Calculated properties

We ran r2SCAN on the recoil ejection of Cl from the surface of slab of Si(100)-(2×1) with each dimer atom capped by one H and 6.8 caps per nm² subsequently exchanged for Cl (chlorine at the very top of the slab, attached through 1 Cl–Si bond, recoiling perpendicularly outward, 0 K, 1.18 nm² cell) and found that its length of its Cl-Si bond to the surface (before the kick) is 2.06 Å and its Bader charge of the kicked Cl (before the kick) is -0.73 e.